Crystal & Symmetry & Case & Theory & Remark & Pair interaction energy (negative = attractive) [eV] \\
\hline
Li12Cu3Se2Br13 & Cm & far pair & CHGNet 0.3.0 (machine-learned potential) & - & 1.877 \\
triclinic Y$_7$RuO$_{12}$ & P1 & middle pair & CHGNet 0.3.0 (machine-learned potential) & doubtful: the cell isn't fully relaxed & 0.453 \\
triclinic CuPd$_7$Ag$_{10}$ & P$\bar{1}$ & close pair & EAM (force field) & - & 0.000 \\
cubic Mn$_4$InCo$_7$Si$_4$ & Fd$\bar{3}$m & far pair & PET-OMat-S (machine-learned potential) & - & 0.071 \\
monoclinic Li$_5$PbNb$_2$O$_8$ & P2 & far pair & GGA-PBEsol & doubtful: the cell, or its vacuum, may be too small for this result & -0.795 \\
tetragonal ZnRu$_7$Si$_8$ & I4/mmm & close pair & r2SCAN+D3(BJ) & doubtful & -0.204 \\
Na2Pb25Se27 & Immm & close pair & GFN1-xTB (tight binding) & - & 1.227 \\
Fe4RuSi7 & I4/mmm & close pair & PET-OMat-S (machine-learned potential) & - & 0.520 \\
triclinic Hg$_2$B$_{23}$P$_{10}$As$_{10}$Sb$_5$ & P1 & middle pair & HSE06 & doubtful: it includes the strain energy of another functional's geometry & -0.807 \\
triclinic Ga$_8$As$_5$SeSb$_2$ & P1 & close pair & r²SCAN & doubtful: the reference from which the result counts may be unsound & 0.171 \\
rhombohedral ZrAl$_8$B$_{18}$ & R$\bar{3}$m & far pair & optB88-vdW & doubtful: it includes the strain energy of another functional's geometry & -0.150 \\
Rb6Zn3PTe5 & P-1 & far pair & LDA & doubtful: it includes the strain energy of another functional's geometry & 0.007 \\
orthorhombic Nb$_4$AgAu$_{11}$ & Fmm2 & close pair & HSE06 & doubtful: it includes the strain energy of another functional's geometry & 0.034 \\
hexagonal AgAu$_5$Zn$_3$Ga$_6$ & P$\bar{6}$2m & close pair & r2SCAN+SOC & doubtful: it includes the strain energy of another functional's geometry & 0.051 \\
orthorhombic Mg$_7$PdC$_4$ & Amm2 & middle pair & HSE06 & doubtful: it includes the strain energy of another functional's geometry & -0.568 \\
orthorhombic HfTi$_7$Zn$_4$N$_4$ & Aem2 & far pair & HSE06 & doubtful: it includes the strain energy of another functional's geometry & -0.020 \\
hexagonal Fe$_9$ReGe$_8$ & P$\bar{6}$2m & far pair & r²SCAN & doubtful & 0.364 \\
monoclinic Ga$_8$RhSe$_7$ & C2/m & close pair & rVV10 & - & -1.070 \\
Bi6S11I & Cm & far pair & MS-PBEl & doubtful: it includes the strain energy of another functional's geometry & -0.603 \\
triclinic SnGaIn6P6 & P1 & close dopant pair & LDA & doubtful: it includes the strain energy of another functional's geometry & -0.848 \\
Bi2Si3O8Br & P1 & far pair & PET-OMAD-S (machine-learned potential) & - & -1.960 \\
triclinic Ca$_5$H$_5$BrCl$_9$ & P1 & middle pair & r²SCAN & doubtful: it includes the strain energy of another functional's geometry & -0.001 \\
triclinic Mg$_7$PTe$_8$ & P1 & middle pair & LDA & doubtful: a label or description may not fit the structure that was computed & -1.041 \\
cubic Ni$_8$CrIn$_7$ & Fd$\bar{3}$m & far pair & PET-OMat-S (machine-learned potential) & - & -0.049 \\